Computed values

silicon (Si) [Fd-3m], under (111)[1-10] shear, all other stress components relaxed
functional: DFT-r2SCAN
strain energy at 21% shear strain: 149.0 meV atom⁻¹
strain energy at 24.5% shear strain: 193.8 meV atom⁻¹
strain energy at 28% shear strain: 240.5 meV atom⁻¹
strain energy at 31.5% shear strain: 287.6 meV atom⁻¹
strain energy at 35% shear strain: 332.9 meV atom⁻¹

NH3 on CH3-passivated amorphous SiO2 with 4.1 Si-bound CH3 groups per square nanometre, molecularly adsorbed at 0.69 per nm²
functional: r2SCAN+rVV10
remark: one small patch, and a learned potential made the glass
Bader net charge on the adsorbed molecule or its fragments: 0.00 e
ΔE_vac on adsorption: 0.20 eV

amorphous InGaZnO4 of low density (5.24 g/cm³), O atom (bonded to 2 In and 2 Ga; to 1 In and 2 Ga without the defect; 2.61 Å from the defect) at interstitial H (charge -1; as H on metal; nearest metals Ga at 1.5 Å, Zn at 2.7 Å, Ga at 2.8 Å, Ga at 3.0 Å and In at 3.0 Å)
functional: HSE06 on r2SCAN geometries
remark: such values missed their lab check; a learned potential made the glass; usually not the lowest form at this charge
nuclear quadrupole coupling constant C_Q of ¹⁷O: -2.70 MHz

cubic In2O3 (space group Ia-3) in which Sc replaces 3.12% of the In atoms (9.5×10²⁰ cm⁻³), neutral dopant in a periodic supercell, site coordinated by 6 O, undoped r2SCAN lattice parameters, site symmetry 2, without SOC
functional: LAK on r2SCAN geometries
remark: not checked against measurements; another form is close in energy, and other methods may prefer it
valence-band shift ΔEv relative to the undoped crystal, aligned at the host cores: -0.001 eV
retained spectral weight at the valence band maximum (VBM): 96 %
Sc share of the VB edge: 0.1 %
doping-induced conduction band edge shift (aligned at the host cores): 0.089 eV
unfolded spectral weight of the conduction band minimum: 98 %
Sc contribution to the conduction band minimum: 0.6 %

the reaction Ru(tmm)(CO)3* + O* → Ru(CO)3* + CH2C(CH2)CH2O* on Ru(0001) precovered with 10.1 O per nm², 1.59 nm² cell, tmm: trimethylenemethane
functional: harmonic transition-state theory on optB88-vdW//rev-vdW-DF2
remark: the same calculation in rev-vdW-DF2 missed its lab check on clean surfaces' barriers; the barrier may be far too high, as the path may not begin at the reactant's lowest pose; the barrier may be too low, as DFT didn't follow the whole path; DFT didn't follow the whole path; may be too fast, as any rise to the separated fragments isn't counted
log10 of the forward rate coefficient in s⁻¹ per surface site at 200 °C, for unit coverages of the reactants: -9.8
log10 of the forward rate coefficient in s⁻¹ per surface site at 300 °C, for unit coverages of the reactants: -5.8
log10 of the forward rate coefficient in s⁻¹ per surface site at 400 °C, for unit coverages of the reactants: -3.0

aqueous [Zn(P2O7)(H2O)4]²⁻, octahedral, singlet, ligand bound by 2 phosphoryl O; ligand, in any protonation state: pyrophosphate
functional: B3LYP-D4/C-PCM with no outer waters
shortest bond length from Zn to the ligand's phosphoryl O: 2.051 Å
longest bond length from Zn to the ligand's phosphoryl O: 2.063 Å
shortest Zn–OH2 bond length: 2.166 Å
longest Zn–O(H2O) bond: 2.187 Å

bare monoclinic HfO2(-111), surface Hf atom (bonded to 7 O, and to Cl of the adsorbate; 1.5 Å below the adsorbate-free surface's top heavy atom) beside the adsorbed product of the step HfCl3* → HfCl2* + Cl* (earlier: HfCl4 dissociates at its bond to Cl), coverage 0.76 per nm²
functional: PBEsol ΔSCF on r2SCAN+rVV10 geometries
remark: its lab check passed, but had no case like this; its calibration, in a metal, may not carry over; the product may have lower forms; less sure for a transition metal in a compound
EB(Hf 4f7/2) (adsorbate-free surface E_vac = 0, calibrated to one experimental line): 21.27 eV

a free-standing (111) film of 5 cation layers cut from polar orthorhombic (Pca21) ZrO2, polar axis c, with 1 HCl taken up on each face per 46 Å² cell
functional: r2SCAN on r2SCAN+rVV10 geometries
remark: not checked against measurements
bulk energy of the parent phase with respect to monoclinic P21/c bulk: 50.0 meV per cation

Si–Ge bond cleavage in SiH2(OH)-GeH3 (a cluster model of SiGe) by OH⁻ in aqueous solution, associative pathway, 3 additional explicit waters, etchant concentration 1 mol/L
functional: PBE0-D3(BJ)/SMD//B3LYP-D4
remark: this method missed its lab check; ωB97M-V's barriers for Ge and SiGe are far above those from measured etch rates
Gibbs energy of activation at 25 °C taken as the largest increase from the reactants or any preceding minimum: 63.0 kJ/mol
log10 of the Eyring rate constant per bond (s⁻¹) at 25 °C and 1 M etchant: 1.7

breaking of the Si-N bond by OH⁻(aq) in SiN_x modeled as the cluster Si(NH2)F2-N(SiH3)2, associative pathway, 3 additional explicit waters, etchant concentration 1 mol/L
functional: LC-ωPBE-D3(BJ)/SMD//B3LYP-D4
remark: this method missed its lab check; the change with temperature is unreliable; ωB97M-V's Si-N barriers are far below those from measured etch rates
log10 of the Eyring rate constant per bond (s⁻¹) at 80 °C and 1 M etchant: 3.4

the aqueous cleavage of the Si-N bond of Si(NH2)3-N(CH3)SiH3 (a cluster model of SiCN) by OH⁻, 3 further explicit waters, etchant at 1 mol/L, associative path
functional: r2SCAN-D4/SMD//B3LYP-D4
remark: this method missed its lab check; ωB97M-V's Si-N barriers are far below those from measured etch rates
Gibbs energy of activation at 25 °C taken as the largest increase from the reactants or any preceding minimum: 61.3 kJ/mol
log10 of the Eyring rate constant per bond (s⁻¹) at 25 °C and 1 M etchant: 2.0